{"compound": "CsNiPO4·6H2O", "space_group": "F-43m", "method": "r2SCAN+U", "logarithmic volume derivative of the magnetic moment": -0.02, "bulk modulus under hydrostatic loading [GPa]": 52.4}
{"compound": "Y3Co2Si4", "space_group": "C2/m, no. 12", "method": "r²SCAN", "logarithmic volume derivative of the magnetic moment": 4.60, "bulk modulus under hydrostatic loading [GPa]": 106}